Computed values

At the DD-RSH-CAM level, Bi2WO6 in #41 (+2% (100) biaxial strain) shows a theoretical bandgap energy of 4.38 eV. At the HSE level, ScRhSnAl4 in #123 (same cell size and shape as ScRhGaAl4) shows a theoretical bandgap energy of 0.00 eV. At the GGA-PBEsol level, Ta2NbAl5 in #139 (remark: without LO-TO splitting) shows a highest-frequency Γ mode without LO–TO splitting of 329 cm-1. At the GGA-PBEsol level, Mn6Te5S in #146 (+1.6% [11-20] uniaxial strain) shows a maximum local spin moment of 3.762 μB, a ΔE vs. the undeformed cell of 0.954 meV/atom and a uniaxial stress σ (positive in tension) of 0.973 GPa.